Computed values

* rhombohedral silicon telluride (#148): HSE06 computed Eg^dir 2.01 eV, computed SOC-corrected band gap 1.98 eV; vs measured: Si2Te3 (hexagonal, P-31c): band gap 1.89 eV
* LuCuO3 (Pnma): r²SCAN+U r2SCAN+U full-QHA orientation-averaged linear expansion coefficient αL(300 K) 9.3 10⁻⁶/K, degree of cancellation of the positive thermal expansivity contribution by negative-γ phonon modes at T = 300 K (Hubbard-corrected r2SCAN) 0.00 %, minimum directional thermal expansion coefficient at 300 K (r2SCAN+U) 3.4 10⁻⁶/K, maximum directional thermal expansion coefficient at 300 K (r2SCAN+U) 12.2 10⁻⁶/K
* MnRhO2(SeO3) (Pna21): r²SCAN+U+rVV10 ρ_calc 6.11 g/cm^3, formation energy with respect to competing phases 105 meV/atom
* rhombohedral scandium iridium sulfide (ScIrS3) (#166): r²SCAN+rVV10 computed bandgap 1.10 eV